DFT results

PBEsol ΔSCF on r2SCAN+rVV10 geometries run on Mo(110), with half a layer of O in threefold hollows (2×1), surface Mo atom (bonded to 2 O and 10 Mo, and to Cl of the adsorbate; 1.1 Å below the adsorbate-free surface's top heavy atom; one of 2 alike) beside reacted TaCl5 (split into Cl4Ta (on Mo and O) and Cl (on Mo)), coverage 0.89 per nm² (remark: its lab check passed, but had no case like this; other products may be lower) finished: Mo 3d5/2 core-level binding energy (CLBE, Fermi-level reference, aligned to one measured peak) = 228.23 eV, XPS chemical shift of Mo 3d5/2 from the substrate component = 0.34 eV
PBEsol ΔSCF on r2SCAN+rVV10 geometries run on Si(110) slab with every first-layer Si singly terminated by H, Mo atom (in ClMoO2; bonded to 2 O and Cl, and to Si of the surface) of the adsorbed product of the step Si-H* + MoO2Cl2 → Si-MoO2Cl* + HCl, coverage 0.80 per nm² (remark: its lab check passed, but had no case like this; its calibration, in a metal, may not carry over; the product may have lower forms; less sure, as electrons probably drifted into a level that the hole pulls down; less sure for a transition metal in a compound) finished: Mo 3d5/2 binding energy (referenced to the vacuum level of the adsorbate-free surface, calibrated to one measured line) = 235.11 eV
PBEsol ΔSCF on r2SCAN+rVV10 geometries run on hydroxylated α-cristobalite SiO2(101) (single silanols, 4.9 OH/nm²), Mo atom (in CH3Cl3MoO; bonded to O and 3 Cl, and to 2 O of the surface) of the adsorbed product of the step O-MoCl4* + MeOH → O-MoCl3(OMe)* + HCl (earlier: MoCl5 binds at O-H and loses Cl as HCl), coverage 0.61 per nm² (remark: its lab check passed, but had no case like this; its calibration, in a metal, may not carry over; the product may have lower forms; about the mean of a spin-split line; functionals disagree widely; less sure for a transition metal in a compound) finished: Mo 3d5/2 binding energy (referenced to the vacuum level of the adsorbate-free surface, calibrated to one measured line) = 237.60 eV
HSE06 ΔSCF on r2SCAN+rVV10 geometries run on amorphous HfO2 surface at a coverage of 6.7 OH per nm², Mo atom (bonded to 6 F, and to O of the surface) of intact adsorbed MoF6, coverage 0.84 per nm² (remark: its lab check passed, but had no case like this; one small patch, and a learned potential made the glass; partly dissociated, with a bond stretched by over 18%; its calibration, in a metal, may not carry over; a bond of the surface opens; less sure, as electrons probably drifted into a level that the hole pulls down; functionals disagree widely; less sure for a transition metal in a compound) finished: Mo 3d5/2 binding energy (referenced to the vacuum level of the adsorbate-free surface, calibrated to one measured line) = 239.98 eV